GFN1-xTB (tight binding) predicts that alpha-Si3N4 [P31c] (-0.5% biaxial strain in the (0001) plane) has a strain energy per atom of 0.634 meV/atom and a direction-averaged in-plane stress σip (positive for tension) of -1.742 GPa.